{"compound": "OH-terminated amorphous HfO2 (6.7 OH nm⁻²)", "system": "Nb atom (bonded to 5 Cl, and to O of the surface) of intact adsorbed NbCl5, surface concentration Γ = 0.84 nm⁻²", "method": "HSE06 ΔSCF on r2SCAN+rVV10 geometries", "remark": "its lab check passed, but had no case like this; one small patch, and a learned potential made the glass; its calibration, in a metal, may not carry over; a bond of the surface opens; less sure, as electrons probably drifted into a level that the hole pulls down; less sure for a transition metal in a compound", "Nb 3d5/2 binding energy (referenced to the vacuum level of the adsorbate-free surface, calibrated to one measured line) [eV]": 212.13}